Computed values

Within r²SCAN+rVV10, Al3Ru8Sn2V3 (space group Pm-3m) is found to have a density of 9.51 g/cm3, an energy relative to competing phases of 53 meV/atom, a cohesive energy E_c of 5.93 eV per atom and a DOS at E_F of 0.09 per eV per atom.
Ti9V9Zn17Ga37 (space group Immm) was studied in r2SCAN meta-GGA, where its density equals 7.18 g/cm3, its energy relative to competing phases equals 73 meV/atom, its cohesive energy E_c equals 3.24 eV per atom and its DOS at E_F equals 0.39 per eV per atom.